According to rev-vdW-DF2, Y₃TiN₄ in Cmmm, #65 (remark: doubtful: it includes the strain energy of another functional's geometry) has a ΔEf of -1.8 eV per atom.

According to r2SCAN, PdZnIn₄ in P4/mmm, #123 has a ΔEf of -0.3 eV per atom.

According to HSE06, SnHf₃CGe₃ in P3m1, #156 has a ΔEf of 0.5 eV per atom.

At the MACE-MPA-0+D3(BJ) (machine-learned potential) level, Hf3TiN4Br4 in Pm shows a ΔEf of -1.9 eV per atom.

At the PBEsol level, LiAgAl₂Te₄ in I4̄2m, #121 shows a ΔEf of -0.5 eV per atom.

According to rSCAN, Cd₃BiClI₂ in Pm, #6 (remark: doubtful: it includes the strain energy of another functional's geometry) has a ΔEf of -0.6 eV per atom.

According to LDA, LaScAg₂F₈ in I4/mmm, #139 (remark: doubtful: it includes the strain energy of another functional's geometry) has a ΔEf of -3.1 eV per atom.

According to vdW-DF3-opt1, La₂Cu₂In in Immm, #71 (remark: doubtful: it includes the strain energy of another functional's geometry) has a ΔEf of -0.3 eV per atom.

According to HSE06, NbRu2 in Fd-3m has a ΔEf of 0.0 eV per atom.

According to HSE06, TaNbAsSb in Pc, #7 has a ΔEf of -0.4 eV per atom.

At the vdW-DF level, Mg₂Y₂HgAu₃ in I4mm, #107 shows a ΔEf of -0.7 eV per atom.

According to PBEsol, IrPtAg₂Cu₆ in Pm, #6 has a ΔEf of 0.1 eV per atom.